Computed values

monoclinic HfO2, Zr_Hf–C_O, charge +4, at a 3-fold site of O, C1 symmetry, local vibrational mode: the 3rd highest of 3 by PBEsol at r2SCAN's lattice (remark: its lab check passed, but had no case like this; may lie within the host's longitudinal optical band) -> harmonic wavenumber 833 cm-1